DFT results

formula  space group  method  result
Bi(SO4)F  C2/m  r2SCAN  principal EFG component Vzz at the Bi site -17.5 ×10²¹ V/m²; quadrupole asymmetry parameter for bismuth 0.12; magnitude of CQ(Bi) 178 MHz; highest ν_NQR(Bi) 29.7 MHz; principal EFG component Vzz at the S site -2.58 ×10²¹ V/m²; quadrupole asymmetry parameter for sulfur 0.85
Mg3Rh3In  R-3m  r2SCAN  principal EFG component Vzz at the In site 20.7 ×10²¹ V/m²; quadrupole asymmetry parameter for indium 0.00; magnitude of CQ(In) 386 MHz; highest ν_NQR(In) 64.3 MHz
K2TlPaTe4  P2/m  r²SCAN+rVV10  principal EFG component Vzz at the Tl site -2.49 ×10²¹ V/m²; quadrupole asymmetry parameter for thallium 0.78
Na4NiPd3O8  C2/m  r²SCAN+U  principal EFG component Vzz at the Ni site 10.8 ×10²¹ V/m²; quadrupole asymmetry parameter for nickel 0.13; magnitude of CQ(Ni) 42.1 MHz; highest ν_NQR(Ni) 21.1 MHz